First-principles data

amorphous Ga-Zn oxide (Ga:Zn = 2:1), O atom (bonded to 3 Ga; 2.94 Å from the defect) at an O vacancy (charge 0; the missing O was bonded to 3 Ga; nearest metals Ga at 1.4 Å, Ga at 1.6 Å, Ga at 2.3 Å, Ga at 3.4 Å and Zn at 3.4 Å) by LAK on r2SCAN geometries (remark: such values missed their lab check; a learned potential made the glass) -> oxygen-17 quadrupolar coupling C_Q 5.88 MHz
F⁻ formation from gaseous TaHF3 by electron-induced ion-pair dissociation, leaving TaHF2⁺ by B2GP-PLYP-D3(BJ)//ωB97X-D3(BJ) (remark: not checked against measurements) -> thermochemical threshold at 0 K 10.77 eV